{"compound": "Rh(CH3NC(CH3)NCH2)(CO)2/RhAl(110) (Al/Rh-terminated)", "method": "rev-vdW-DF2", "remark": "some starts fell apart, so it may be short-lived", "net QTAIM charge on the adsorbate [e]": -1.76, "adsorption-induced work function change at a coverage of one adsorbate per 1.77 nm² [eV]": -0.49, "highest harmonic vibrational frequency of the adsorbate [cm-1]": 3090}
{"compound": "atomic F adsorbed on 4H-SiC(000-1), with one H on each top C atom", "system": "adsorbate density 1.02 nm^-2", "method": "r2SCAN+rVV10", "remark": "a bond of the surface opens", "net atoms-in-molecules (Bader) charge on the adsorbate [e]": -0.89, "adsorption-induced vacuum level shift [eV]": 0.59, "magnitude of the net Hirshfeld spin moment on the adsorbate [Bohr magnetons]": 0.00}
{"compound": "PH3 adsorbed on hydroxylated β-Ga2O3(010), with 5.8 terminal OH and 5.8 bridging OH per nm²", "system": "coverage 0.73 per nm², intact", "method": "r2SCAN+rVV10", "net atoms-in-molecules (Bader) charge on the adsorbate [e]": 0.09, "adsorption-induced vacuum level shift [eV]": -0.28}
{"compound": "NiCp adsorbed on Al/Ni-terminated NiAl(110) precovered with 3.2 I per nm²", "system": "simulation cell of 0.94 nm² in the surface plane", "method": "rev-vdW-DF2", "net QTAIM charge on the adsorbate [e]": -0.57, "Δφ on adsorption [eV]": -0.10, "highest harmonic vibrational frequency of the adsorbate [cm-1]": 3150}
{"compound": "RuCp2 adsorbed on bare RuO2(110)", "system": "coverage 0.85 × 10¹⁴ cm⁻², molecular state", "method": "r2SCAN+rVV10", "remark": "the slab's magnetism is unchecked; the slab's magnetism is probably much exaggerated", "net atoms-in-molecules (Bader) charge on the adsorbate [e]": 0.21, "ΔΦ [eV]": -1.06, "magnitude of the net Hirshfeld spin moment on the adsorbate [Bohr magnetons]": 0.00}
{"compound": "AlMe2(OiPr) adsorbed on bare TiN(100)", "system": "coverage 0.86 × 10¹⁴ cm⁻², molecular state", "method": "r2SCAN+rVV10", "net atoms-in-molecules (Bader) charge on the adsorbate [e]": 0.01, "ΔΦ [eV]": -0.08}
{"compound": "C2H4 adsorbed on fluorinated monoclinic HfO2(001), with 7.6 bridging F per nm²", "system": "coverage 0.95 per nm², intact", "method": "r2SCAN+rVV10", "remark": "one of several forms of this termination; the surface is metastable, as it has a lower form", "net atoms-in-molecules (Bader) charge on the adsorbate [e]": 0.07, "adsorption-induced vacuum level shift [eV]": -0.45}
{"compound": "CCHCCHO adsorbate on Ru(10-15)", "method": "rev-vdW-DF2", "net QTAIM charge on the adsorbate [e]": -1.21, "adsorption-induced work function change at a coverage of one adsorbate per 1.35 nm² [eV]": -0.14, "highest harmonic vibrational frequency of the adsorbate [cm-1]": 2986}
{"compound": "MgCp2 adsorbed on bare AlN(10-10)", "system": "coverage 1.08 × 10¹⁴ cm⁻², molecular state", "method": "r2SCAN+rVV10", "remark": "partly dissociated, with a bond stretched by over 18%", "net atoms-in-molecules (Bader) charge on the adsorbate [e]": -0.05, "adsorption-induced vacuum level shift [eV]": -0.90}
{"compound": "CH3C(C)CH* on Al/Sc-terminated Al3Sc(111)", "method": "rev-vdW-DF2", "net QTAIM charge on the adsorbate [e]": -2.67, "adsorption-induced work function change at a coverage of one adsorbate per 1.16 nm² [eV]": -0.32, "highest harmonic vibrational frequency of the adsorbate [cm-1]": 3028}
{"compound": "hexafluorobutadiene adsorbed on bare Si(100), with buckled dimers (p(2×2))", "system": "coverage 0.85 × 10¹⁴ cm⁻², molecular state", "method": "r2SCAN+rVV10", "remark": "some Bader basins are ill defined", "net atoms-in-molecules (Bader) charge on the adsorbate [e]": -2.62}
{"compound": "SiH4/H-diamond(111) adsorption system (one H per top C atom)", "system": "coverage 1.14 × 10¹⁴ cm⁻², molecular state", "method": "r2SCAN+rVV10", "net atoms-in-molecules (Bader) charge on the adsorbate [e]": 0.00, "adsorption-induced vacuum level shift [eV]": -0.01}